Calculated properties

Calculations on the gas-phase dissociative electron attachment e⁻ + c-C3F6O → C2F3O⁻ (SMILES F[C]1OC1(F)F) + CF3 (parent molecule: hexafluoropropylene oxide) with ωB97M-V//ωB97X-D3(BJ) (remark: not checked against measurements) yield a thermochemical threshold energy at 0 K of 1.84 eV.

With LAK on r²SCAN geometries, we obtain for an O atom (bonded to 1 In, 1 Ga and 2 Zn at 1.86 to 2.23 Å) in amorphous InGaZnO4 (cooled at 3 K/ps) (defect-free, quenched sample 2) (remark: such values missed their lab check; a learned potential made the glass) a quadrupole coupling C_Q of ¹⁷O of 3.02 MHz.

With transition-state theory on r²SCAN+rVV10, we obtain for the reaction Ru(chd)(CO)3 → C9H7O3Ru* + H* (by C-H scission, on the surface's metal atoms; Ru(chd)(CO)3 = tricarbonyl(1,3-cyclohexadiene)ruthenium) at a full inhibitor layer of acetic acid (bound by AcOH → C2H3O2* + ½ H2; 5.6 per nm²) on clean TiN(100) (10 Pa gas pressure, 1.78 nm² cell) (remark: not checked against measurements; from a constrained structure, not a true saddle; its electronic state is in doubt; the final products' energy is unknown; with estimated vibrations) a log10 of the net rate per site in s⁻¹, ignoring competing reactions (150 °C) of -42.2, a log10 of the net rate per site in s⁻¹, ignoring competing reactions (250 °C) of -34.5 and a log10 of the net rate per site in s⁻¹, ignoring competing reactions (350 °C) of -29.2.

Calculations on the recoil ejection of SiF3 from the surface of (111) face of silicon with every top atom singly terminated by hydrogen and a subsequent HF loading of 3.5 nm⁻² (entire SiF₃ fragment knocked perpendicularly away from the surface, initially held by 1 Si–Si bond with its Si atom 0.93 Å lower than the highest atom, lateral cell area 1.15 nm², 0 K) with RPBE on r²SCAN geometries (remark: the same calculation in r2SCAN missed its lab check on differences between elements' cohesive energies) yield a frozen-atom removal energy (to take neutral SiF3 far away with every atom frozen) of 2.78 eV.

Calculations on the isolated neutral Cd–Au diatomic system (lowest-lying state found, taken as positive with the positive pole at Au) with scalar-relativistic r²SCAN yield a dipole moment (0.9 Å apart) of 0.89 D, a dipole moment (1 Å apart) of 0.79 D, a dipole moment (1.1 Å apart) of 0.21 D, a dipole moment (1.2 Å apart) of 1.13 D, a dipole moment (1.3 Å apart) of 0.75 D and a dipole moment (1.4 Å apart) of -0.14 D.

With r²SCAN with half a core hole, we obtain for an O atom (neighbours Ga at 1.87 Å (which has 4 O), Zn at 2.06 Å (4 O), In at 2.16 Å (6 O), In at 2.26 Å (5 O)) in amorphous In-Ga-Zn-O (In:Ga:Zn = 5:1:6) (quenched sample no. 2, free of defects, convolved with a 1 eV broadening function, energies calibrated on the observed peak of ZnO) (remark: such values missed their lab check; a learned potential made the glass) an onset of the O K-edge absorption (where the cross-section reaches 0.25 Mb) of 532.01 eV, a centroid of the O K-edge absorption (over 528 to 548 eV) of 539.06 eV, a peak energy of the O K-edge absorption (1st of 3 peaks) of 534.5 eV, a peak energy of the O K-edge absorption (2nd of 3 peaks) of 536.2 eV and a peak energy of the O K-edge absorption (3rd of 3 peaks) of 539.0 eV.

With harmonic transition-state theory on r²SCAN+rVV10//rev-vdW-DF2, we obtain for the reaction CH₃CHO(a) → CH₃CO(a) + H(a) on δ-Ni₂Si(100), Ni termination, b < a < c axis convention (remark: the same calculation in rev-vdW-DF2 missed its lab check on barriers) a log10 of the forward rate constant in s⁻¹ (200 °C) of 12.8, a log10 of the forward rate constant in s⁻¹ (300 °C) of 12.7, a log10 of the forward rate constant in s⁻¹ (400 °C) of 12.7, a log10 of the backward rate constant in s⁻¹ (300 °C, per site at unit coverages) of 9.2 and a log10 of the reaction probability per collision from the gas (300 °C) of 0.0.

With RPBE//rev-vdW-DF2, we obtain for the dissociation of adsorbed CHCH(O)CHC into adsorbed CCHCH(C)O and H on Ru(0001) (remark: not checked against measurements) a reaction energy (each species adsorbed separately) of -0.21 eV.

Calculations on the reaction of adsorbed N,N'-dimethylacetamidinate with adsorbed H₂O₂ to give adsorbed N,N'-dimethylacetamidine and adsorbed OOH on Ni(111) (HMe-amd: N,N'-dimethylacetamidine, Me-amd: N,N'-dimethylacetamidinate) with harmonic transition-state theory on RPBE//rev-vdW-DF2 (remark: a reactant or product has no intact minimum) yield a log10 of the forward rate constant in s⁻¹ (200 °C, per site at unit coverages) of 11.3, a log10 of the forward rate constant in s⁻¹ (300 °C, per site at unit coverages) of 11.4 and a log10 of the forward rate constant in s⁻¹ (400 °C, per site at unit coverages) of 11.4.

Calculations on the reaction O-H* + HfCl4 → O-HfCl3* + HCl (first ligand exchange) on Ge(100)-2×1 covered by OH and H (one each per dimer), same-side OH arrangement along the dimer row (1.28 nm² supercell) with r²SCAN+rVV10 yield a H-Cl distance at the transition state (a bond that the reaction forms) of 1.32 Å, a Hf-O distance at the transition state (a bond that the reaction forms) of 1.98 Å, a O-H distance at the transition state (a bond that the reaction breaks) of 1.78 Å, a Hf-Cl distance at the transition state (a bond that the reaction breaks) of 2.84 Å and a lower bound on the transition state's imaginary frequency of 124 cm-1.

Calculations on the aqueous cleavage of the Si-Ge bond of SiH2(OH)-Ge(SiH3)3 (a cluster model of SiGe) by OH⁻ (3 further explicit waters, etchant at 1 mol/L, direct path with no adduct) with ωB97M-V/SMD//B3LYP-D4 (remark: this method missed its lab check; ωB97M-V's barriers for Ge and SiGe are far above those from measured etch rates) yield a Gibbs energy barrier at 25 °C (largest rise from the reactants or any minimum reached first) of 61.4 kJ/mol, a log10 of the Eyring rate per bond in s⁻¹ (25 °C, 1 mol/L of etchant) of 2.0 and a log10 of the second-order Eyring rate constant per bond in L mol⁻¹ s⁻¹ (25 °C, dilute limit) of 4.8.

Calculations on one H2 molecule in Si₂N₂O (amorphous) (one amorphous cell, at its Si6N2O4 ring bottleneck, nearest atom 1.97 Å from the center in the gas-free matrix, minimum penetrant–matrix distance H–O 2.13 Å) with r²SCAN on r²SCAN+rVV10 geometries (remark: not checked against measurements; a learned potential made the glass) yield a barrier to permeation (highest point of the easiest path through the glass, relative to the free gas) of 1.17 eV and a barrier to diffusion (highest point of the easiest path through the glass, relative to the lowest site) of 1.24 eV.